When orthorhombic Hf3AlN (010)/t-ZrO2 (100) is calculated with r²SCAN+rVV10 (remark: this method failed a lab check: work of separation), the work of separation is 2.42 J/m².

When hexagonal MoP (10-11)/hexagonal LaSeF (10-10) is calculated with r²SCAN+rVV10 (remark: this method failed a lab check: work of separation), the work of separation is 0.73 J/m².